DFT results

Formula, Symmetry, Case, Theory, Result
Li2SiWO6, R3, -, PBE0+SOC, "elastic stiffness constant C33 134.3 GPa; elastic stiffness constant C44 20.51 GPa; Poisson's ratio (Hill) 0.300; longitudinal wave velocity of the polycrystalline aggregate 5.593 km s⁻¹; speed of sound (shear waves, polycrystal) 2.987 km s⁻¹; θ_D from elastic constants 465.8 K"
Zn2SiTe4, I-42m, -, r2SCAN, "elastic stiffness constant C33 50.50 GPa; elastic stiffness constant C44 31.17 GPa; Poisson's ratio (Hill) 0.248; longitudinal wave velocity of the polycrystalline aggregate 3.405 km s⁻¹; speed of sound (shear waves, polycrystal) 1.970 km s⁻¹; θ_D from elastic constants 208.9 K"
Sc3Zn4, I4/mmm, -, r2SCAN, "elastic stiffness constant C33 132.5 GPa; elastic stiffness constant C44 70.06 GPa; Poisson's ratio (Hill) 0.234; longitudinal wave velocity of the polycrystalline aggregate 5.265 km s⁻¹; speed of sound (shear waves, polycrystal) 3.103 km s⁻¹; θ_D from elastic constants 391.4 K"
CsSbTe2, R3m, -, PBEsol, "elastic stiffness constant C33 51.32 GPa; elastic stiffness constant C44 17.52 GPa; Poisson's ratio (Hill) 0.279; longitudinal wave velocity of the polycrystalline aggregate 2.914 km s⁻¹; speed of sound (shear waves, polycrystal) 1.613 km s⁻¹; θ_D from elastic constants 158.9 K"
LuAgO2, P63/mmc, -, r2SCAN, elastic stiffness constant C33 299.1 GPa; elastic stiffness constant C44 6.91 GPa; Poisson's ratio (Hill) 0.387
CsGeSbBr6, P312, -, r2SCAN, "elastic stiffness constant C33 12.56 GPa; elastic stiffness constant C44 5.04 GPa; Poisson's ratio (Hill) 0.362; longitudinal wave velocity of the polycrystalline aggregate 2.187 km s⁻¹; speed of sound (shear waves, polycrystal) 1.018 km s⁻¹; θ_D from elastic constants 98.66 K"
NaSc2SbO6, R3, on the lattice of NaSc2BiO6, PBEsol, "elastic stiffness constant C33 175.3 GPa; elastic stiffness constant C44 50.56 GPa; Poisson's ratio (Hill) 0.267; longitudinal wave velocity of the polycrystalline aggregate 6.491 km s⁻¹; speed of sound (shear waves, polycrystal) 3.661 km s⁻¹; θ_D from elastic constants 519.1 K"
SrPbTe2, P4/mmm, on the lattice of CaPbTe2, r2SCAN, elastic stiffness constant C33 125.4 GPa; elastic stiffness constant C44 11.81 GPa; Poisson's ratio (Hill) 0.291
LaKF4, P4/mmm, on the lattice of LaAgF4, PBEsol+U+D3(BJ), "elastic stiffness constant C33 102.2 GPa; elastic stiffness constant C44 25.15 GPa; Poisson's ratio (Hill) 0.327; longitudinal wave velocity of the polycrystalline aggregate 5.264 km s⁻¹; speed of sound (shear waves, polycrystal) 2.667 km s⁻¹; θ_D from elastic constants 358.2 K"
LiBa2CuO4, P4/mmm, -, PBEsol, "elastic stiffness constant C33 172.0 GPa; elastic stiffness constant C44 48.57 GPa; Poisson's ratio (Hill) 0.307; longitudinal wave velocity of the polycrystalline aggregate 5.031 km s⁻¹; speed of sound (shear waves, polycrystal) 2.653 km s⁻¹; θ_D from elastic constants 359.2 K"
Hf6Bi2As, P-62m, -, PBEsol, "elastic stiffness constant C33 143.7 GPa; elastic stiffness constant C44 61.69 GPa; Poisson's ratio (Hill) 0.341; longitudinal wave velocity of the polycrystalline aggregate 3.577 km s⁻¹; speed of sound (shear waves, polycrystal) 1.758 km s⁻¹; θ_D from elastic constants 212.2 K"
MgHfBi, P4/nmm, -, r2SCAN, "elastic stiffness constant C33 136.6 GPa; elastic stiffness constant C44 31.71 GPa; Poisson's ratio (Hill) 0.264; longitudinal wave velocity of the polycrystalline aggregate 3.589 km s⁻¹; speed of sound (shear waves, polycrystal) 2.033 km s⁻¹; θ_D from elastic constants 234.0 K"
SrAl2SnO6, P-3m1, -, HSE06+D3, elastic stiffness constant C33 319.3 GPa; elastic stiffness constant C44 102.6 GPa; Poisson's ratio (Hill) 0.337
BaLuTe2F, P4/mmm, -, HSE06, "elastic stiffness constant C33 137.1 GPa; elastic stiffness constant C44 18.42 GPa; Poisson's ratio (Hill) 0.252; longitudinal wave velocity of the polycrystalline aggregate 3.741 km s⁻¹; speed of sound (shear waves, polycrystal) 2.155 km s⁻¹; θ_D from elastic constants 227.4 K"
MoWAl10, P312, -, r2SCAN, "elastic stiffness constant C33 306.7 GPa; elastic stiffness constant C44 117.3 GPa; Poisson's ratio (Hill) 0.187; longitudinal wave velocity of the polycrystalline aggregate 7.471 km s⁻¹; speed of sound (shear waves, polycrystal) 4.636 km s⁻¹; θ_D from elastic constants 615.4 K"
Cd2Zn2STe3, R3m, on the lattice of Mg2Zn2STe3, r2SCAN, "elastic stiffness constant C33 98.19 GPa; elastic stiffness constant C44 16.06 GPa; Poisson's ratio (Hill) 0.352; longitudinal wave velocity of the polycrystalline aggregate 3.688 km s⁻¹; speed of sound (shear waves, polycrystal) 1.761 km s⁻¹; θ_D from elastic constants 192.8 K"